Calculated properties

* otherwise clean GaP(110) surface, reaction Cl* + H* → HCl(g) (recombinative desorption) at two bonded surface atoms (Ga-Cl and P-H), A_cell = 1.25 nm²: r2SCAN+rVV10 TS bond length of the new Cl-H bond 1.57 Å, TS bond length of the scissile P-H bond 1.73 Å, TS bond length of the scissile Ga-Cl bond 2.46 Å, lower limit of the transition-state imaginary vibrational frequency 705 cm^-1